When gaseous LaCl3(NH3) (name: amminetrichlorolanthanum) is calculated with ωB97X-D3(BJ), the Hirshfeld charge on the La atom is 0.80 e, the Hirshfeld charge on each Cl atom is -0.35 e and the Hirshfeld charge on the ammine ligand is 0.27 e.
We ran ωB97X-D3(BJ) on gaseous La(tBu)Cl2 (name: (tert-butyl)dichlorolanthanum) and found that its Hirshfeld charge on the La atom is 0.80 e, its Hirshfeld charge on the tert-butyl ligand is -0.09 e and its Hirshfeld charge on each Cl atom is -0.36 e.
When gaseous La(iPr-fmd)⁻ (doublet, anion of: (N,N'-diisopropylformamidinato)lanthanum) is calculated with ωB97X-D3(BJ), the Hirshfeld charge on the La atom is -0.48 e, the Hirshfeld charge on the N,N'-diisopropylformamidinato ligand is -0.52 e, the Hirshfeld spin population on the La atom is 0.86 and the Hirshfeld spin population on the N,N'-diisopropylformamidinato ligand is 0.14.
When gaseous La(SiH3)3 (name: tris(silyl)lanthanum) is calculated with ωB97X-D3(BJ), the Hirshfeld charge on the La atom is 0.79 e, the least positive Hirshfeld charge on one silyl ligand is -0.28 e and the most positive Hirshfeld charge on one silyl ligand is -0.22 e.
When gaseous La(NH2)⁻ (doublet, anion of: amidolanthanum) is calculated with ωB97X-D3(BJ), the Hirshfeld charge on the La atom is -0.61 e, the Hirshfeld charge on the amido ligand is -0.38 e, the Hirshfeld spin population on the La atom is 0.98 and the Hirshfeld spin population on the amido ligand is 0.02.
We ran ωB97X-D3(BJ) on gaseous La(SH) (name: (sulfanyl)lanthanum) and found that its Hirshfeld charge on the La atom is 0.27 e and its Hirshfeld charge on the sulfanyl ligand is -0.27 e.
We ran ωB97X-D3(BJ) on gaseous LaCl3(NH3)⁺ (doublet, cation of: amminetrichlorolanthanum) and found that its Hirshfeld charge on the La atom is 1.02 e, its least positive Hirshfeld charge on one Cl atom is -0.24 e, its most positive Hirshfeld charge on one Cl atom is -0.04 e, its Hirshfeld charge on the ammine ligand is 0.30 e, its Hirshfeld spin population on the La atom is 0.01 and its lowest Hirshfeld spin population on one Cl atom is 0.00.
We ran ωB97X-D3(BJ) on gaseous LaBr⁻ (doublet, anion of: lanthanum monobromide) and found that its Hirshfeld charge on the La atom is -0.58 e, its Hirshfeld charge on the Br atom is -0.41 e, its Hirshfeld spin population on the La atom is 0.98 and its Hirshfeld spin population on the Br atom is 0.02.